crystal & symmetry & system & theory & remark & result & observed \\
\hline
N$_{2}$SrZn$_{2}$ & #10 & +1.6% [100] uniaxial strain & optB88-vdW & - & mean density of states in a window of roughly ±0.2 eV centred on E$_{F}$ 0.217 states/eV per atom; strain energy per atom 1.050 meV atom⁻¹; uniaxial stress (+ tensile, − compressive) 1.424 GPa & - \\
Ga$_{2}$In$_{3}$Sb$_{5}$ & #160 & -3% biaxial strain parallel to (0001), zero out-of-plane strain & GGA-PBEsol & - & mean density of states in a window of roughly ±0.2 eV centred on E$_{F}$ 0.029 states/eV per atom; strain energy per atom 21.43 meV atom⁻¹; average in-plane stress (tensile positive) -3.761 GPa & - \\
austenite (elemental iron) & - & - & r²SCAN & not the ground state & mean density of states in a window of roughly ±0.2 eV centred on E$_{F}$ 0.794 states/eV per atom; Fermi-surface average of v$_{F}$ 4.516 10⁵ m/s; spin polarization near the Fermi level -66.72 %; highest spin moment of any atom 2.938 μ_B & ordered moment 0.7 μB (γ (fcc), for Fe, approximate, metastable γ-Fe at low temperature) \\
As$_{2}$CoMnNa$_{2}$ & #115 & biaxially strained by -1.6% in the (110) plane & GGA-PBEsol & doubtful & magnetic moment 0.23 μB/atom & - \\
ScTaV2Re2 & Imm2 & +2.25% shear strain between [001] and [010] & optB88-vdW & - & mean density of states in a window of roughly ±0.2 eV centred on E$_{F}$ 0.485 states/eV per atom; strain energy per atom 2.104 meV atom⁻¹; shear stress 1.840 GPa & - \\
GaInTe$_{2}$ & #23 & biaxially strained by +1% in the (010) plane & MACE-MPA-0 (machine-learned potential) & - & strain energy per atom 0.870 meV atom⁻¹; average in-plane stress (tensile positive) 0.442 GPa & - \\
CrMo$_{2}$Sc & #10 & - & GGA-PBEsol & - & mean density of states in a window of roughly ±0.2 eV centred on E$_{F}$ 1.066 states/eV per atom; Fermi-surface average of v$_{F}$ 3.516 10⁵ m/s & - \\
AlIrRuTi & #99 & - & PET-MAD-S 1.6 (machine-learned potential) & - & V/N 14.1 Å3/atom & - \\
Ge$_{7}$Si & #215 & - & LDA (VWN) & doubtful: the gap is so narrow that the bands may be crossed or inverted & theoretical smallest valence-to-conduction band gap at the same k-point 0.111 eV & - \\
HSi & #164 & - & r2SCAN+D3(BJ) & - & CBM effective mass 0.31 m0 & - \\
LuO$_{3}$Sc & #161 & - & r²SCAN & - & V/N 12.6 Å3/atom & - \\
BiCaLi & #216 & - & MACE-MPA-0 (machine-learned potential) & - & ΔE$_{f}$ -0.69 eV/atom & - \\